DFT results

According to GAM, Y4Ba3O9 (R3, rhombohedral) (remark: doubtful: it includes the strain energy of another functional's geometry) has an E_f of -2.81 eV/atom. At the RPA@r2SCAN level, Ni2ScP2 (P-3m1, trigonal) shows an E_f of -0.86 eV/atom. At the r2SCAN+D4 level, MgCa3O4 (Pmmm, orthorhombic) (remark: doubtful: it includes the strain energy of another functional's geometry) shows an E_f of -3.14 eV/atom. According to HSE06, WO3 (P21/c) has an E_f of -2.12 eV/atom. In experiments on WO3 (monoclinic, P21/c), the formation enthalpy is -842.7 kJ/mol (298 K). At the RPA@r2SCAN level, LiAlO2 (P3m1) (remark: doubtful: it includes the strain energy of another functional's geometry) shows an E_f of -3.00 eV/atom. Measurements on LiAlO2 (γ, P41212) find a formation enthalpy of -1188.7 kJ/mol (298.15 K, solution calorimetry). According to r²SCAN, ordered Zn0.5Hg0.5Se (Cm, monoclinic) has an E_f of -0.53 eV/atom. At the HSE06 level, Sc2AsSe (R-3m, rhombohedral) (remark: doubtful: it includes the strain energy of another functional's geometry) shows an E_f of -1.74 eV/atom. At the r2SCAN+D4 level, Ca3S2Se (P-3m1) (remark: doubtful: it includes the strain energy of another functional's geometry) shows an E_f of -2.43 eV/atom. At the GGA-PBEsol level, Ge3Si6C (Cm, monoclinic) shows an E_f of 0.19 eV/atom. At the rVV10 level, Re2W2TeSSe6 (Pm, monoclinic) shows an E_f of -0.24 eV/atom. According to r²SCAN, InZn4La (Cmmm, orthorhombic) has an E_f of -0.36 eV/atom. At the SevenNet-l3i5 (machine-learned potential) level, InKP2S6 (Imm2, orthorhombic) shows an E_f of -0.48 eV/atom. According to MS1, AlGaTi (P-6m2, hexagonal) has an E_f of -0.34 eV/atom. At the GGA-PBEsol level, Rb2MoOBr5 (I4mm) shows an E_f of -1.44 eV/atom. According to rev-vdW-DF2, ordered Y2Se1.5S1.5 (Pmc21, orthorhombic) (remark: doubtful: it includes the strain energy of another functional's geometry) has an E_f of -2.10 eV/atom. At the r²SCAN level, A15 V3As (Pm-3n, cubic) shows an E_f of -0.53 eV/atom.